DFT results

compound & symmetry & case & functional & formation enthalpy [eV] \\
\hline
monoclinic TiPtS$_{3}$Se & No. 8 & neutral Ti antisite on the Pt site, 36-atom cell, from the pure elements & r2SCAN+rVV10 & -3.07 \\